Simulation summary

When the reaction [C2H5O]* + Ru(PhEt)(Et-chd) → [C2H5O]Ru(PhEt)* + Et-chd (Ru(PhEt)(Et-chd) = (1-ethyl-1,4-cyclohexadiene)(ethylbenzene)ruthenium) at a full inhibitor layer of ethanol (bound by EtOH → C2H5O* + ½ H2; 5.7 per nm²), less one molecule per cell, on clean Ru(0001) (1.57 nm² supercell) is calculated with rev-vdW-DF2//r2SCAN+rVV10 (remark: not checked against measurements; from a constrained structure, not a true saddle; the true top may be higher), the TS energy relative to separated reactants is 2.66 eV and the activation barrier from the adsorbed state is 3.22 eV.
When an O atom (bonded to 2 In and 1 Ga; 2.60 Å from the defect) at an O vacancy holding two H (charge 0; as two H on metals; the missing O was bonded to 3 In and 1 Zn; nearest metals Zn at 1.9 Å, In at 2.2 Å, In at 2.2 Å, In at 2.3 Å and Zn at 3.0 Å) in glassy InGaZnO4 is calculated with r²SCAN (remark: such values missed their lab check; a learned potential made the glass), the ¹⁷O C_Q is 3.89 MHz and the EFG asymmetry parameter η is 0.08.
When a surface O atom (bonded to Si, and to C of the adsorbate; 1.6 Å below the adsorbate-free surface's top heavy atom) beside reacted 3-hexyne (inserted into a surface Si-O bond) on dehydrated a-SiO2 surface carrying free OH groups (1.4 per nm²) alongside strained, exposed Si atoms (adsorbed at a surface density of 0.69 × 10¹⁴ per cm²) is calculated with r2SCAN ΔSCF on r2SCAN+rVV10 geometries (remark: its lab check passed, but had no case like this; one small patch, and a learned potential made the glass; the surface is metastable, as it has a lower form; other products may be lower), the O 1s core ionization energy (relative to the vacuum level of the surface with no adsorbate, calibrated using one experimental peak) is 538.18 eV, the EB(O 1s) − EB(substrate O 1s) is 0.01 eV, the O 1s initial-state shift vs. the substrate line is 0.42 eV and the O 1s final-state shift vs. the substrate line is -0.41 eV.
We ran r²SCAN on a complex of Si at the Zr position and interstitial O in monoclinic ZrO2 (space group P2_1/c) (-2 charge state, on the oxygen site with 3 zirconium neighbors between 2.05 and 2.16 Å) and found that its Bader effective charge of an individual O atom at a distance of 2.5 Å from the defect center is -1.28 e, its Bader effective charge of an individual Zr atom at a distance of 2.5 Å from the defect center is 2.67 e, its Bader effective charge of an individual O atom at a distance of 2.8 Å from the defect center is -1.34 e, its Bader effective charge of an individual O atom at a distance of 3.2 Å from the defect center is -1.36 e, its Bader effective charge of an individual O atom at a distance of 3.3 Å from the defect center is -1.30 e and its Bader effective charge of an individual O atom at a distance of 3.8 Å from the defect center is -1.30 e.
When the second transition state in the aqueous cleavage of the Si-H bond of Si(GeH3)3-H (a cluster model of SiGe) by HF (3 further explicit waters, etchant at 1 mol/L, associative path; at this point: Si-H breaks and H transfer) is calculated with ωB97M-V/SMD//B3LYP-D4, the Wiberg bond order (WBO) of the silicon–hydrogen bond to the leaving group is 0.38, the IAO atomic charge at the Si centre is 0.56 e and the q_IAO(leaving H) is -0.31 e.
We ran r²SCAN on interstitial O in alpha-Al2O3 (space group R-3c) (net spin 2 μB at charge +2 and 1 μB at charge +1) (remark: the same atoms are lower as another defect; the spin is unsure; one charge would lose its carrier to a band; from an extrapolated curve; such barriers missed their lab check, and real ones can be far lower) and found that its classical hole capture barrier at charge +1 from the configuration coordinate diagram is 0.42 eV and its Marcus activation energy for hole capture by the defect in charge state +1 is 0.43 eV.
When the aqueous reaction HCl + Ge(OH)3(OGeF2(OH)) → GeF2Cl(OH) + Ge(OH)4 (undissociated molecules at 1 mol/L in pure water, no explicit solvent) is calculated with r2SCAN-D4/SMD//B3LYP-D4 (remark: checked against only a few measurements), the free-energy change ΔG from reactants to products at 25 °C is -23.9 kJ/mol.
We ran HSE06 + one-dimensional multiphonon theory on a complex of a substitutional Ga impurity and a C interstitial defect in Si-I (total spin moment of 1 μB in the 0 charge state and 0 μB in the -1 charge state, with a metastable structure in the 0 charge state) (remark: from an extrapolated curve; other routes probably dominate; such values missed their lab check badly, and real capture can be far faster) and found that its hole capture cross section by direct multiphonon emission at room temperature for the defect in charge state -1 is 4.3e-22 cm², its hole capture cross section by direct multiphonon emission at 150 K for the defect in charge state -1 is 1.6e-23 cm², its hole capture cross section by direct multiphonon emission at 450 K for the defect in charge state -1 is 6.6e-21 cm², its hole trapping coefficient at room temperature via direct multiphonon emission, trap charge state -1 prior to capture is 6.7e-15 cm³/s and its activation energy of the hole capture cross section near 300 K for charge state -1 is 0.16 eV.
We ran r²SCAN on Cu_Al at the Σ3 (111)[1-10] STGB in CsCl-type RhAl (1 solute atom per 0.61 nm²) (remark: not checked against measurements; the fracture surfaces are metastable) and found that its solute-induced change in the work of separation per solute atom in the Rice-Wang model, solute staying where cleavage leaves it (negative = embrittling) is 0.66 eV, its change in work of separation per unit area (solute left in its as-cleaved position) is 0.17 J/m2 and its FS segregation energy of the solute from a substitutional site in bulk RhAl, solute remaining at the site exposed by cleavage (negative = bound) is 0.42 eV.
When the gas-phase abstraction Ru(CH2CHCHCH2)(PhEt) + Cl → Ru(cyclo[C(CH2CH2)CHCHCHCHCH])(CH2CHCHCH2) + HCl (PhEt: ethylbenzene) is calculated with ωB97M-V//ωB97X-D3(BJ) (remark: this method missed its lab check on activation energies; the saddle lies below the separated products), the 298 K activation enthalpy for the doublet channel measured from the separated-reactant asymptote is -14.5 kJ/mol.
When silicon substituted for rhodium at the coincidence interface of RhAl(110) and oxygen-terminated alpha-quartz SiO2(0001) (1 solute per 1.25 nm², 10:6 surface unit cell match, twist angle 0°, SiO2 strain 0.9% and -1.1%) is calculated with r²SCAN (remark: not checked against measurements; an idealized interface, with no sites tried inside the SiO2; the partner has distorted), the minimum segregation energy over all sites, relative to a substitutional site in bulk RhAl (negative if bound) is -6.48 eV.
We ran B3LYP-D4/C-PCM with no outer waters on the [Cu(C2O4)(H2O)]⁻ anion in water (distorted T-shaped, singlet, ligand bound by 2 carboxyl O; ligand, in any protonation state: oxalate) and found that its maximum harmonic vibrational wavenumber is 3815 cm^-1.
We ran PBE0-D3(BJ)//ωB97X-D3(BJ) on the gas-phase ion-pair formation e⁻ + GaCl2(OiPr) → GaCl(OiPr)⁺ + Cl⁻ + e⁻ (remark: not checked against measurements) and found that its thermodynamic threshold (T = 0 K) is 8.07 eV.
When a vacancy of Y in cubic Y2O3 (space group Ia-3) (charge -3, on the Y site with 6 O at 2.28 Å, atom: O with 3 Y at 2.13 to 2.24 Å, 2.6 Å from the defect) is calculated with HSE06 ΔSCF on r2SCAN geometries (remark: such values missed their lab check), the O 1s core-level shift relative to the perfect crystal is -1.53 eV.
When one HF molecule in amorphous hydrogenated carbon (a-C:H) containing 36 at.% hydrogen (C96H54 model) (at the bottleneck of one cell, 17-membered C ring, centered 1.6 Å from the nearest atom of the unperturbed glass, shortest contact F–H 1.91 Å) is calculated with transition-state theory on r2SCAN+rVV10 (remark: not checked against measurements; the glass is a bond-switching model; uncertain by an order of magnitude or more; a real film may be far more permeable), the log₁₀[P/(mol m⁻¹ s⁻¹ Pa⁻¹)] (that cell, dilute gas, 200 °C) is -22.2 and the log₁₀[P/(mol m⁻¹ s⁻¹ Pa⁻¹)] (that cell, dilute gas, 400 °C) is -20.0.
We ran HSE06+rVV10 on r2SCAN+rVV10 geometries on lone copper adatom on suspended monolayer graphene with a subnanometre pore of one missing C6 ring, its 6 rim atoms replaced by oxygen (remark: not checked against measurements) and found that its out-of-plane migration barrier through the layer from the landing site is 0.26 eV.